Calculated properties

According to DFT (PBEsol), the band of the Al-O stretch of OH bonded to Al and Hf (mixed with the rock of CH2 bonded to Al and C; one mode per cell) at the reacting site after the step O-H* + AlEt3 → O-AlEt2* + C2H6 on hydroxylated m-HfO2(-111) with 2.3 terminal and 2.3 bridging OH groups per nm² (computational cell 1.3 nm² in area) (remark: such values missed their lab check in r2SCAN+rVV10; the product may have lower forms) has a harmonic frequency of 599 cm-1. At the RPBE at r2SCAN's lattice level, a pair made of a P vacancy and the H interstitial (V_P–H_i) in GaP (charge +2, C3v symmetry, local vibrational mode: the highest of 2, mainly a stretch of Ga-H) shows a harmonic frequency calculated in the 64-atom host supercell with one k-point of 1438 cm-1.